Calculated properties

formula & theory & valence band discontinuity ΔE_v (positive if higher in KYS2) [eV] & conduction band discontinuity ΔE_c (positive if higher in KYS2) [eV] \\
\hline
R-3m KYS2(10-14) on F-43m VFeSb(110) & r2SCAN+rVV10 with HSE06 band edges & -1.75 & 0.0565 \\